{"formula": "rhombohedral InScF6", "sg": "R-3, #148", "xc": "r2SCAN0", "theoretical direct gap E_g^dir [eV]": 9.82, "ρ_calc [g/cm³]": 3.58, "energy relative to the most stable decomposition products [meV/atom]": 1}
{"formula": "rhombohedral Th3Sc8Cs3S16", "sg": "R-3m, #166", "xc": "PBEsol", "magnetization M [μ_B/atom]": 0.00}